Simulation summary

Q: What does RPBE//rev-vdW-DF2 give for the reaction CH3CH(CH3)NC(CH3)N* + O* → CH3C(CH3)NC(CH3)N* + OH* on the Cu(111) surface (remark: not checked against measurements)?
A: The ΔEr (each adsorbed species calculated separately) is -0.32 eV.

Task: estimate the PBEsol (partly with r²SCAN force constants) + T-matrix and Boltzmann transport result for Ce_Al in wurtzite AlN (q = +1, w/o free-carrier scattering, directional avg.) (remark: the same calculation in r2SCAN missed its lab check on dopants that give free carriers; the defect's scattering is probably a little low).
Answer: lattice thermal conductivity at 300 K for a defect concentration of 1 × 10¹⁷ cm⁻³ 309 W m-1 K-1, lattice thermal conductivity at 300 K for a defect concentration of 1 × 10¹⁸ cm⁻³ 290 W m-1 K-1, 300 K lattice thermal conductivity at a defect density of 1E19 cm-3 225 W m-1 K-1, lattice thermal conductivity at 300 K for a defect concentration of 1 × 10²⁰ cm⁻³ 100 W m-1 K-1 and lattice thermal conductivity at 300 K for a defect concentration of 1 × 10²¹ cm⁻³ 24.6 W m-1 K-1

Task: estimate the HSE06-D3(BJ)//r²SCAN+rVV10 with a ωB97M-V cluster correction result for the etch step (*N)2(*NH)GeF + HF(g) + H2O(g) → (*N)2GeF2···*NH2 + H2O(g) (HF adding across the Ge-N back bond (to *NH), with H2O as the proton's relay; Ge in place of the reacting Si atom) on β-Si3N4(0001) with 6.0 × 10¹⁴ NH2/cm² and 6.0 × 10¹⁴ NH/cm² (1.50 nm² supercell) (remark: not checked against measurements).
Answer: total adsorption energy of the two co-adsorbed reactants (negative for exothermic adsorption) -1.13 eV, overall reaction energy (isolated reactants to isolated products) -0.01 eV, E(adsorbed products) − E(separated reactants) -0.62 eV and E_des of the gaseous product 0.62 eV

Task: estimate the PBEsol on r²SCAN geometries result for an extra Ga atom in H-free amorphous silicon oxycarbide with 9% C (EF = (E_VBM + E_CBM)/2) (remark: not checked against measurements; the glass is a bond-switching model).
Answer: charge state with the lowest formation energy 1 e

Q: What does HSE06-D3(BJ)//r²SCAN+rVV10 with a CCSD(T) cluster correction give for the etch step (*O)3Zr(OH) + HF(g) → (*O)3ZrF + H2O(g) (HF replacing OH; Zr in place of the reacting Si atom) on (101) surface of α-cristobalite SiO2 with a single-silanol density of 4.9 nm⁻² (1.63 nm² supercell) (remark: not checked against measurements; a lower adsorbed state, with the proton already passed, may exist)?
A: The reactant adsorption energy (negative if bound) is -0.61 eV.

Task: estimate the r²SCAN+rVV10 result for the reaction O-Zr(C5H5)(NMe2)2* + H2O → O-Zr(C5H5)(NMe2)(OH)* + HNMe2 (co-reactant's ligand exchange; following O-H* + ZrCp(NMe2)3 → O-Zr(C5H5)(NMe2)2* + HNMe2; the grafted Zr is bonded to two O of the surface) on hydroxylated monoclinic ZrO2(-111) with 4.5×10¹⁴ cm⁻² bridging OH groups (surface cell area 1.33 nm²) (remark: not checked against measurements; includes a rearrangement after desorption).
Answer: desorption energy of the volatile product -0.77 eV

Task: estimate the RPBE//rev-vdW-DF2 result for the reaction CH3CH(CH3)CH3* → CH3CH(CH2)CH3* + H* on Al-terminated θ-CuAl2(001).
Answer: saddle-point energy with respect to the gaseous reactant 1.78 eV

Q: What does RPBE//rev-vdW-DF2 give for the reaction RuO(EtCp)* → RuO* + (EtCp)* on Ru(10-15) (remark: this method puts whole depositions too far uphill)?
A: The ΔEr (each adsorbed species calculated separately) is -0.63 eV.

Task: estimate the r²SCAN result for an In atom (neighbours O at 2.14, 2.14, 2.14, 2.16, 2.21 and 2.28 Å; nearest metal Zn at 3.03 Å; 5.08 Å from the defect) at an O vacancy (charge +1; the missing O was bonded to 1 In and 2 Ga; nearest metals Ga at 1.8 Å, In at 2.3 Å, Ga at 3.0 Å, Zn at 3.1 Å and Ga at 3.4 Å) in amorphous indium gallium zinc oxide with an atomic ratio of In:Ga:Zn = 1:1:2 (remark: a learned potential made the glass; it may ionize in a larger cell; this form is never the stable one in HSE06).
Answer: atomic s spin population ρs in the PAW sphere 0.004 electrons, p spin population ρp inside the atom's PAW sphere 0.001 electrons and on-site d spin population (PAW sphere) 0.000 electrons

Task: estimate the r²SCAN+rVV10 result for the removal of one surface atom as H2O(g) on HF/a-HfO2 at 6.7 HF adsorbed per nm², with 6.7 OH per nm² before adsorption (surface unit cell of 1.20 nm²) (remark: not checked against measurements; a rebuilt layer, which a real surface needn't reach; an upper bound; one patch of a glass that a learned potential made).
Answer: minimum removal energy over the sites sampled, any ligands coming from the surface 0.89 eV

Q: What does DD-PBE0 give for substitutional F at the O site in a-InGaZnO with In:Ga:Zn = 3:2:1 (relative to half a molecule each of F2 and O2, electron chemical potential at the CBM, O site with original nearest neighbours Ga at 1.88, 1.89 Å and In at 2.25, 2.29 Å) (remark: a learned potential made the glass; not checked against measurements; one site in one model)?
A: The E_form, charge state +1 is -0.09 eV.

Q: What does PBEsol ΔSCF on r²SCAN+rVV10 geometries give for a surface Mo atom (bonded to H and 10 Mo, and to 2 C of the adsorbate; level with the adsorbate-free surface's top heavy atom) beside the adsorbed product of the step Cu(acac)2 → Cu(acac)* + acac* on bare (110)-oriented molybdenum surface (θ = 0.89 nm⁻²) (remark: its lab check passed, but had no case like this; the product may have lower forms)?
A: The Mo 3d5/2 XPS peak position on a Fermi-referenced binding-energy scale calibrated with one measured line is 227.72 eV and the binding energy offset of the molybdenum 3d5/2 photoemission peak from the substrate's own peak is -0.18 eV.